Computed values

| formula | symmetry | case | method | remark | result |
|---|---|---|---|---|---|
| Hg solute atom in the Σ7 (321)/[-111] symmetric tilt GB in face-centred cubic Al | - | substituting on the most open Al site, one solute atom per 1.19 nm² | r2SCAN | this method missed its lab check | segregation energy from a substitutional site in bulk Al (negative if bound) -0.47 eV |
| a-InGaZnO4 (low density, 5.24 g/cc) | - | Zn atom (with a share of the trapped electrons; neighbours O at 1.89 and 1.95 Å; nearest metal Zn at 2.56 Å; 1.77 Å from the defect) at an O vacancy holding one H (charge -1; as H on metal; the missing O was bonded to 1 In and 2 Zn; nearest metals In at 1.7 Å, Zn at 1.8 Å, Zn at 1.9 Å, Zn at 2.5 Å and Zn at 3.2 Å) | r2SCAN | not checked against measurements; a learned potential made the glass; metals trap two of the electrons, and in HSE06 such forms are almost never as stable as charge +1; without the cell's charged background, about 0.2 eV higher per unit of positive charge; with the core hole its sign may differ | initial-state Zn 1s binding-energy shift (relative to its element's mean in the defect-free film) 0.95 eV; initial-state Zn 1s binding-energy shift (relative to the same atom without the defect) 0.95 eV |
| monoclinic (P21/c) ZrO2 with Ge on 6.25% of the cation sites | - | clamped to the polar phase's (001) plane at +1% biaxial strain, in its own lowest orientation, one quasi-random Zr30Ge2O64 cell | LDA | not checked against measurements | computed band gap (counting any defect levels) 3.47 eV |
| amorphous phase of SiO2 | - | reaction Si-O + H2S → Si-SH + H-O of one molecule with one Si-O bond, at one 1.64 Å bond picked for a low product, with the attacked Si bonded to 4 O, and the leaving O to 2 Si at an angle of 128° to the bond | r2SCAN+rVV10 | this method missed its lab check on reaction energies; a learned potential made the glass | reaction energy (from the free gas and the empty glass, negative if favourable) -0.04 eV |
| pristine copper (111) substrate | - | Ta atom (bonded to 5 Cl, and to 2 Cu of the surface) of intact adsorbed TaCl5, coverage 1.14 per nm² | RPBE ΔSCF on r2SCAN+rVV10 geometries | not checked against measurements; less sure for a transition metal in a compound | core-level Ta 4f7/2 binding-energy shift (relative to Ta bonded to 5 Cl in gaseous TaCl5, after adding the adsorbate-free surface's work function) -4.28 eV |
| monoclinic HfO2 | P21/c | Tc on Hf's site, net spin 1 μB at charge -2 and 0 μB at charge -3 | DD-r2SCAN | one charge is never the lowest (negative U); a lower electronic state was found; one vibration describes it poorly; such values missed their lab check | Huang Rhys factor (charge -2, from the geometry of charge -3) 61; effective phonon energy (charge -2, along the -2/-3 configuration coordinate) 23 meV; Huang Rhys factor (charge -3, from the geometry of charge -2) 48; effective phonon energy (charge -3, along the -2/-3 configuration coordinate) 24 meV |
| surface vacancy V_Hf on Hf/Si-terminated HfSi2(001) (C49 structure) | - | ideal cut | PBEsol | the same calculation in r2SCAN missed its lab check on pure metals' adatoms; its lowest form is Si vacancy plus Si on Hf's site; a lower path may exist; this ideal face wouldn't be stable in equilibrium | migration barrier (along [100]) 2.13 eV; activation energy of diffusion, formation plus migration (along [100], stoichiometric crystal at 300 °C) 2.96 eV; migration barrier counted from the lowest metastable state on its path (along [100]) 2.13 eV; saddle-point energy relative to the unreconstructed defect (along [100]) 2.07 eV |
| wurtzite ZnO with Mg on 8.33% of the cation sites | - | stress-free, one quasi-random Zn44Mg4O48 cell, lowest unconstrained path found for polarization reversal in 48 formula units | r2SCAN+rVV10 | not checked against measurements | switching barrier 63.4 meV per formula unit |